{"formula": "4H-silicon carbide", "sg": "No. 186", "case": "silicon-site magnesium complexed with an oxygen interstitial defect, charge-state-specific ground-state geometry", "xc": "HSE06", "remark": "not checked against measurements", "lowest eigenvalue of the elastic dipole tensor in charge state 0 (positive for lattice expansion) [eV]": 14.1, "intermediate principal elastic dipole component, charge 0 (sign convention: positive = expansive) [eV]": 18.7, "highest principal component of the elastic dipole tensor, P_max (charge state 0, positive for expansion of the host) [eV]": 36.1}
{"formula": "θ-aluminum oxide", "case": "oxygen-site fluorine complexed with aluminum-site hafnium, charge-state-specific ground-state geometry", "xc": "DD-r2SCAN", "remark": "not checked against measurements", "lowest eigenvalue of the elastic dipole tensor in charge state 0 (positive for lattice expansion) [eV]": 11.6, "intermediate principal elastic dipole component, charge 0 (sign convention: positive = expansive) [eV]": 15.7, "highest principal component of the elastic dipole tensor, P_max (charge state 0, positive for expansion of the host) [eV]": 25.6}